Calculated properties

a mean-field microkinetic model on r2SCAN+rVV10//rev-vdW-DF2 (worse than guessing on published processes) run on thermal ALD of Ru on Ru(0001) from Ru(N,N'-dimethylacetamidinate)2(CO)2, followed by SiH4, doses: 10 Pa for 2 s then 100 Pa for 10 s, with 5 s purges, Me-amd: N,N'-dimethylacetamidinate (remark: this model missed its lab check; the model has no sink for the precursor's carbon, so any that stays limits growth; no growth of Ru, with solid Si3N4 favoured; that may be false, as this functional puts deposition too far uphill) finished: net Ru growth per cycle (100 °C) = 0.00 atoms/nm²